DFT results

At the DFT (PBEsol) level, MnRh6Cd5 (Cmmm) shows a heat of formation of 0.0 eV/atom.

At the DFT (PBEsol) level, Pb2VO2F5 (P-1) shows a calculated largest gap near EF of 2.447 eV and a calculated energy gap between occupied and unoccupied states of 2.447 eV.